Calculated properties

Within an independent-particle absorption spectrum (r²SCAN, shifted to G0W0's gap), Sr2TiSnO6 (P21/c) is found to have a photon energy at which absorption reaches 1 per μm of 5.42 eV, a birefringence at 230 nm of 0.015, a refractive index at 230 nm of 2.68 and a calculated height of the onset of absorption above the band gap of 0.14 eV.

Na5S2Br (P3m1) was studied in an independent-particle absorption spectrum (r²SCAN+rVV10, shifted to HSE06's gap), where its photon energy at which absorption reaches 1 per μm equals 3.19 eV, its electronic permittivity by independent particles equals 3.02, its Abbe number equals 16.1, its spread of the onset of absorption between polarisations equals 0.39 eV and its calculated height of the onset of absorption above the band gap equals 0.12 eV.

Within r²SCAN+rVV10 with independent particles and r²SCAN+rVV10's gap, where absorption reaches 1 per μm, Ag2CeBr6 (P-31m) is found to have a photon energy at which absorption reaches 1 per μm of 0.77 eV.

MgTiRuSn (F-43m) was studied in an independent-particle absorption spectrum (r²SCAN, shifted to HSE06's gap), where its photon energy at which absorption reaches 1 per μm equals 1.55 eV, its electronic permittivity by independent particles equals 20.18, its long-wave birefringence by independent particles equals 0.000, its long-wave refractive index by independent particles equals 4.49, its spread of the onset of absorption between polarisations equals 0.00 eV and its calculated height of the onset of absorption above the band gap equals 0.21 eV.

K2SnP2 (Ibam) (gap: HSE06, wavelength: 589, thickness: 500) was studied in r²SCAN with independent particles and HSE06's gap, where absorption reaches 1 per μm (remark: by direct transitions alone, 0.32 eV above the indirect gap), where its photon energy at which absorption reaches 1 per μm equals 2.41 eV.

Within r²SCAN with independent particles and HSE06's gap, where absorption reaches 1 per μm, K22Si10O21 (P1) is found to have a photon energy at which absorption reaches 1 per μm of 2.24 eV.

CdSb2Br2 (R-3m) was studied in r²SCAN with independent particles and rev-vdW-DF2's gap, where absorption reaches 1 per μm, where its photon energy at which absorption reaches 1 per μm equals 0.71 eV.

BaCdTe2 (Cmc21) was studied in r²SCAN with independent particles and vdW-DF-cx's gap, where absorption reaches 1 per μm, where its photon energy at which absorption reaches 1 per μm equals 1.36 eV.

K2AgPS4 (I-4) (gap: HSE06, wavelength: 1064, thickness: 500) was studied in r²SCAN with independent particles and HSE06's gap, where absorption reaches 1 per μm (remark: by direct transitions alone, 0.44 eV above the indirect gap), where its photon energy at which absorption reaches 1 per μm equals 3.74 eV.

Within r²SCAN with independent particles and HSE06's gap, where absorption reaches 1 per μm, chalcopyrite CdSnP2 (I-42d) (gap: HSE06, wavelength: 589, thickness: 500) is found to have a photon energy at which absorption reaches 1 per μm of 1.26 eV.

Within r²SCAN+rVV10 with independent particles and r²SCAN+rVV10's gap, where absorption reaches 1 per μm, K2LiInP2 (Ibam) (remark: by direct transitions alone, 0.18 eV above the indirect gap) is found to have a photon energy at which absorption reaches 1 per μm of 1.94 eV.

Within r²SCAN+rVV10 with independent particles and HSE06's gap, where absorption reaches 1 per μm, K5CuSb2 (P63/mmc) (remark: 0.64 eV above the gap) is found to have a photon energy at which absorption reaches 1 per μm of 1.84 eV.

wurtzite-derived Mg2SbN3 (Cmc21) (gap: HSE06, wavelength: 589, thickness: 500) was studied in r²SCAN+rVV10 with independent particles and HSE06's gap, where absorption reaches 1 per μm (remark: by direct transitions alone, 0.24 eV above the indirect gap), where its photon energy at which absorption reaches 1 per μm equals 2.23 eV.

Within r²SCAN with independent particles and HSE06's gap, where absorption reaches 1 per μm, InSnF3 (P4mm) (gap: HSE06, wavelength: 589, thickness: 500) (remark: by direct transitions alone, 0.45 eV above the indirect gap) is found to have a photon energy at which absorption reaches 1 per μm of 4.35 eV.

Within r²SCAN+rVV10 with independent particles and HSE06's gap, where absorption reaches 1 per μm, Zn2NCl (Pna21) is found to have a photon energy at which absorption reaches 1 per μm of 3.58 eV.

TaNbTe2I2 (Cm) (gap: G0W0, wavelength: 1064, thickness: 500) was studied in r²SCAN+rVV10 with independent particles and G0W0's gap, where absorption reaches 1 per μm (remark: by direct transitions alone, 0.03 eV above the indirect gap), where its photon energy at which absorption reaches 1 per μm equals 0.90 eV.

NaLi2As (P63/mmc) was studied in r²SCAN with independent particles and r²SCAN's gap, where absorption reaches 1 per μm, where its photon energy at which absorption reaches 1 per μm equals 1.50 eV.

Within r²SCAN with independent particles and HSE06's gap, where absorption reaches 1 per μm, RbNaSn2P2 (P-6m2) (gap: HSE06, wavelength: 589, thickness: 500) is found to have a photon energy at which absorption reaches 1 per μm of 1.08 eV.

antimony selenoiodide (Pnma) was studied in an independent-particle absorption spectrum (r²SCAN+D4, shifted to HSE06's gap) (remark: by direct transitions alone, 0.11 eV above the indirect gap), where its photon energy at which absorption reaches 1 per μm equals 2.12 eV.

Within r²SCAN+rVV10 with independent particles and r²SCAN+rVV10's gap, where absorption reaches 1 per μm, ZnInGaTe4 (I-4) (remark: by direct transitions alone, 0.24 eV above the indirect gap) is found to have a photon energy at which absorption reaches 1 per μm of 1.24 eV.

Within r²SCAN+rVV10 with independent particles and G0W0's gap, where absorption reaches 1 per μm, NbOCl2 (C2) (gap: G0W0, wavelength: 589, thickness: 500) (remark: by direct transitions alone, 0.16 eV above the indirect gap) is found to have a photon energy at which absorption reaches 1 per μm of 2.47 eV.

Within r²SCAN with independent particles and HSE06's gap, where absorption reaches 1 per μm, KAg3O2 (Ibam) (remark: 0.89 eV above the gap) is found to have a photon energy at which absorption reaches 1 per μm of 2.64 eV.

NaCuSe (P63/mmc) was studied in r²SCAN+rVV10 with independent particles and HSE06's gap, where absorption reaches 1 per μm, where its photon energy at which absorption reaches 1 per μm equals 1.22 eV.

Within r²SCAN with independent particles and HSE06's gap, where absorption reaches 1 per μm, calcium azide (Ccce) (gap: HSE06, wavelength: 546, thickness: 500) (remark: by direct transitions alone, 0.79 eV above the indirect gap) is found to have a photon energy at which absorption reaches 1 per μm of 5.05 eV.

Within an independent-particle absorption spectrum (r²SCAN, shifted to HSE06's gap), NaBaP (P-62m) is found to have a photon energy at which absorption reaches 1 per μm of 1.69 eV, an electronic permittivity by independent particles of 7.23, a spread of the onset of absorption between polarisations of 0.40 eV and a calculated height of the onset of absorption above the band gap of 0.14 eV.

Within an independent-particle absorption spectrum (r²SCAN+D4, shifted to HSE06's gap), Ge2AsS2 (C2/m) (remark: by direct transitions alone, 0.71 eV above the indirect gap) is found to have a photon energy at which absorption reaches 1 per μm of 2.07 eV.

Within r²SCAN+rVV10 with independent particles and r²SCAN+rVV10's gap, where absorption reaches 1 per μm, Cs2InBiH2 (Imm2) (remark: by direct transitions alone, 0.12 eV above the indirect gap) is found to have a photon energy at which absorption reaches 1 per μm of 1.61 eV.

Within an independent-particle absorption spectrum (r²SCAN, shifted to HSE06's gap), CsKAs3 (Fmmm) (remark: by direct transitions alone, 0.11 eV above the indirect gap) is found to have a photon energy at which absorption reaches 1 per μm of 0.90 eV.

Within r²SCAN+rVV10 with independent particles and HSE06's gap, where absorption reaches 1 per μm, AgWO3(OH)·H2O (P21) (gap: HSE06, wavelength: 589, thickness: 500) (remark: 0.49 eV above the gap) is found to have a photon energy at which absorption reaches 1 per μm of 3.57 eV.

Cs2SbF7 (Fm-3m) (gap: own, wavelength: 589, thickness: 500) was studied in r²SCAN with independent particles and r²SCAN's gap, where absorption reaches 1 per μm (remark: by direct transitions alone, 0.06 eV above the indirect gap), where its photon energy at which absorption reaches 1 per μm equals 1.47 eV.

Within r²SCAN+rVV10 with independent particles and r²SCAN+rVV10's gap, where absorption reaches 1 per μm, CsRb2OBr (P4/mmm) is found to have a photon energy at which absorption reaches 1 per μm of 2.76 eV.

Within r²SCAN+rVV10 with independent particles and HSE06's gap, where absorption reaches 1 per μm, Al3AsSe2S (Amm2) (remark: 0.71 eV above the gap) is found to have a photon energy at which absorption reaches 1 per μm of 3.55 eV.